Computed values

formula & case & theory & remark & result \\
\hline
dissociative splitting of N$_{2}$(ads) to 2 N(ads) over Si-terminated TaSi$_{2}$ (10-12) & - & harmonic transition-state theory on optB88-vdW//rev-vdW-DF2 & the same calculation in rev-vdW-DF2 missed its lab check on barriers & log10 of the rate constant of the forward reaction in s⁻¹ at 200 °C 2.4; log10 of the rate constant of the forward reaction in s⁻¹ at 300 °C 4.0; log10 of the rate constant of the forward reaction in s⁻¹ at 400 °C 5.1; log10 of the reactive sticking coefficient at 300 °C -8.5 \\
gaseous SiFClBr2 & name: dibromochlorofluorosilane & binary-encounter-Bethe (BEB) theory on Hartree-Fock orbitals with an ωB97M-V threshold & not checked against measurements & peak electron-impact total ionization cross section (TICS) 13.2 Å²; electron kinetic energy at the ionisation cross-section peak (E$_{peak}$) 72 eV \\
bare Mo(110) & full inhibitor layer of benzoic acid (bound by PhCOOH → C7H5O2* + ½ H2), 1.54 nm² cell, 2.0 molecules per nm² & optB88-vdW//r²SCAN+rVV10 & r2SCAN+rVV10 missed its lab check on layers' densities and losses & reaction energy per molecule, averaged over the layer -4.11 eV; ΔE$_{r}$ of re-attaching the weakest-held molecule -4.59 eV \\
Al(CH$_{3}$CH(CH$_{2}$)CH$_{3}$)Cl$_{2}$* on Al-terminated Al$_{3}$Ti(110) & - & RPBE//rev-vdW-DF2 & the same calculation in rev-vdW-DF2 missed its lab check & adsorption energy E$_{ads}$ (negative = bound) -0.76 eV; ΔE$_{form}$ (ref. Al(s), CH$_{4}$(g), HCl(g), H$_{2}$(g)) 0.29 eV \\
amorphous SiO2 with 4.1 OH per nm² & MoCl5 adsorbed on a full inhibitor layer of pinacolborane (bound by HBpin + H* → BC6H12O2* + H2; 2.8 per nm²), 1.45 nm² cell & transition-state theory on rev-vdW-DF2//r²SCAN+rVV10 & not checked against measurements; one patch of a glass that a learned potential made; the reference layer relaxed to a lower form; the slab has a lower form; with estimated vibrations & lg(k$_{des}$/s⁻¹), molecular desorption, T = 250 °C 12.3 \\
an N vacancy near the interface of Si3N4 on Si(001) & 3.7 Å into the amorphous Si3N4 from interface 1, total charge +1, reaction: the N vacancy + H2 → 2 H on its cations & r²SCAN + harmonic transition-state theory & one path at one site in one model; a route with other bond changes is lower; only H's modes are counted; no tunnelling; not checked against measurements & forward H/D kinetic isotope effect at 125 °C 1.5; forward H/D kinetic isotope effect at 400 °C 1.6; reverse H/D kinetic isotope effect at 125 °C 1.8; reverse H/D kinetic isotope effect at 400 °C 1.5 \\
unimolecular gas-phase decomposition of GaCl(OH)$_{2}$ to GaCl(OH) + OH & - & r²SCAN-D4//ωB97X-D3(BJ) & not checked against measurements & bond dissociation energy (BDE) at 0 K 4.12 eV \\
amorphous In-Zn-O with In:Zn = 1:3 & O atom (neighbours Zn at 1.94 Å (which has 4 O), Zn at 1.96 Å (3 O), Zn at 2.16 Å (5 O), In at 2.27 Å (6 O); 2.52 Å from the defect) at an O vacancy (charge +2; the missing O was bonded to 1 In and 3 Zn; nearest metals Zn at 2.1 Å, In at 2.2 Å, Zn at 2.3 Å, Zn at 2.4 Å and In at 3.4 Å) & r2SCAN meta-GGA & such values missed their lab check; a learned potential made the glass; includes a lasting rearrangement of the glass & NQCC C_Q for ¹⁷O 3.58 MHz; EFG tensor asymmetry 0.58 \\
tetragonal P42/nmc phase of HfO$_{2}$ with Al (6.25% of cation sites) and Ti (3.12% of cation sites), charge-balanced by vacancies on 1.56% of the O sublattice & zero external stress, random alloy modelled by one Hf$_{29}$Al$_{2}$TiO$_{63}$ SQS & HSE06 on r²SCAN+rVV10 geometries & not checked against measurements; the tetragonal cell is distorted, and is tetragonal only on average & shift of the highest occupied level from its position in the polar Pca2_1 phase, using anion alignment 0.01 eV; lowest unoccupied level relative to that of the polar Pca21 phase, aligned at the anions -0.17 eV \\
an isolated pair of neutral Ag and Te atoms & lowest electronic state found, spin-unrestricted & scalar-relativistic r²SCAN & - & S² expectation value at an internuclear distance of 1.4 Å 0.75; S² expectation value at an internuclear distance of 1.5 Å 0.75; S² expectation value at an internuclear distance of 1.6 Å 0.75; S² expectation value at an internuclear distance of 1.8 Å 0.76; S² expectation value at an internuclear distance of 2 Å 0.76; S² expectation value at an internuclear distance of 2.2 Å 0.76 \\
amorphous HfO2 with 6.7 OH per nm² & reaction O-H* + HfCp(NMe2)3 → O-Hf(C5H5)(NMe2)2* + HNMe2 (HfCp(NMe2)3 = (cyclopentadienyl)tris(dimethylamido)hafnium) at a full inhibitor layer of (dimethylamino)trimethylsilane (bound by SiMe3(NMe2) + H* → SiC3H9* + C2H7N; 2.5 per nm²), 1.19 nm² cell & ωB97M-V//r²SCAN+rVV10 & not checked against measurements; a surface atom is drawn up, over an unknown barrier; one patch of a glass that a learned potential made & adsorbed-product state energy with respect to the isolated reactants 0.03 eV \\
product complex for the gas-phase ligand-exchange reaction WF$_{6}$ + Al(CH$_{3}$)$_{3}$ → W(CH$_{3}$)F$_{5}$ + Al(CH$_{3}$)$_{2}$F & singlet state & r²SCAN-D4//ωB97X-D3(BJ) & not checked against measurements & enthalpy change from the free reactants at 298 K -136.1 kJ mol⁻¹ \\